Crystal  Space group  Theory  Result
KBa2AsO5  Immm  PBEsol  elastic Debye temperature θ<sub>D</sub> 308.7 K
LiCo2GaSe4  I-42m  HSE06  theoretical E<sub>g</sub> (direct) 3.237 eV; maximum local spin moment 2.579 Bohr magnetons